DFT results

tetragonal Ag1 Cu2 Pt9 [P4/mmm] was studied in r2SCAN, where its C_abs/V of a small sphere in water (400–700 nm) equals 14 μm²/μm³ and its C_abs/V of a small sphere in water (700–1350 nm) equals 2.3 μm²/μm³.
tetragonal In1 Pd1 Pt6 [P4/mmm] was studied in r2SCAN, where its C_abs/V of a small sphere in water (400–700 nm) equals 15 μm²/μm³ and its C_abs/V of a small sphere in water (700–1350 nm) equals 3.1 μm²/μm³.